Computed values

tetragonal CrGeO4 in I4_1md, (110) surface plane, 4.4 Å film by GGA-PBEsol → magnetic moment per atom 0.33 μB/atom
Fe7Ni3, slab cut parallel to the (100) plane, about 13 Å thick ({110} on the underlying cubic axes), with Ru for the outermost Fe by HSE06 hybrid DFT → magnetic moment per atom 2.21 μB/atom
EuZn2Ga2 in P4/nmm by HSE06 hybrid DFT → magnetic moment per atom 1.40 μB/atom
monoclinic IrCo3Ni in Cm by r2SCAN meta-GGA → magnetic moment per atom 1.40 μB/atom
monoclinic Fe2InGa3Se8 in C2 by r2SCAN meta-GGA → magnetic moment per atom 0.57 μB/atom
TiAu, slab cut parallel to the (100) plane, about 14 Å thick, with Ag for the outermost Au by HSE12s → magnetic moment per atom 0.81 μB/atom
FePt2, slab cut parallel to the (10-10) plane, about 15 Å thick, with Os for the outermost Fe by r2SCAN meta-GGA → magnetic moment per atom 1.16 μB/atom
tetragonal VNbO4 in I4_1/a by WC → magnetic moment per atom 0.33 μB/atom
cubic SrLaCoH6 in F-43m by r2SCAN meta-GGA → magnetic moment per atom 0.22 μB/atom
MoRu6, slab cut parallel to the (001) plane, about 12 Å thick ({210} on the underlying cubic axes), with Fe for the outermost Ru by r2SCAN meta-GGA → magnetic moment per atom 0.34 μB/atom
Ag2MnCr2S6 in C2/m, (010) surface, 5.1 Å film by PBEsol+SOC → magnetic moment per atom 0.59 μB/atom
CoPtNiCuAl4 in I4mm by GGA-PBEsol → magnetic moment per atom 0.10 μB/atom
Fe7Co in Fm-3m by HSE06 hybrid DFT → magnetic moment per atom 2.66 μB/atom
CoRuCu10 in Cm by GGA-PBEsol → magnetic moment per atom 0.16 μB/atom
DyOF in R-3m, (0001) surface, 6.3 Å film by GGA-PBEsol → magnetic moment per atom 1.67 μB/atom
rock-salt plutonium monoarsenide by GGA-PBEsol → magnetic moment per atom 2.49 μB/atom [lab value: saturation moment per atom = 0.175 μB (NaCl type, extrapolated to 0 K)]
monoclinic GdO2 in C2/m, (010) surface plane, 7.8 Å film by r2SCAN meta-GGA → magnetic moment per atom 2.33 μB/atom
CaFe2SiP, slab cut parallel to the (100) plane, about 8 Å thick, with Y for the outermost Ca by HSE06 hybrid DFT (remark: doubtful: the cells may differ in a second way, such as a distortion that only some of them made, so their differences needn't come from the stated change) → magnetic moment per atom 0.88 μB/atom
tetragonal MnCoGa in I4mm by HSEsol → magnetic moment per atom 1.72 μB/atom
tetragonal Fe3Co2Pd in P4/mmm by PBEsol+SOC → magnetic moment per atom 1.99 μB/atom
orthorhombic FeCo2Ge2 in Pmma by r2SCAN meta-GGA → magnetic moment per atom 0.66 μB/atom
V2W5, slab cut parallel to the (001) plane, about 14 Å thick ({310} on the underlying cubic axes), with Cr for the outermost W by WC (remark: doubtful) → magnetic moment per atom 0.14 μB/atom
orthorhombic MnFe2Ni4Ga in Amm2 by HSE06 hybrid DFT → magnetic moment per atom 1.60 μB/atom
orthorhombic CsRbNp2Cu2S6 in Amm2 by TM → magnetic moment per atom 0.50 μB/atom